First-principles data

Task: estimate the DFT (PBEsol) result for ZrHfSe4 in I-4m2, tetragonal ((001) in-plane biaxial strain of +0.75%).
Answer: lattice parameter along the a axis 5.308 Å, c lattice constant 10.87 Å, ρ 6.349 g/cm3, mean distance to the closest neighbouring atom 2.637 Å, minimum first-shell coordination distance d_min of Hf 2.622 Å and longest Hf–X distance (X = first-shell neighbor) 2.655 Å